DFT results

Within RPBE, Ca2 O6 S1 Se1 (Pmn21) (remark: doubtful: it includes the strain energy of another functional's geometry) is found to have a ΔH_f of -1.8 eV atom⁻¹.